DFT results

compound; space group; method; ⟨F⟩_Au (r²SCAN) [N/m]
YbAuAl; Pnma; r2SCAN, harmonic; 94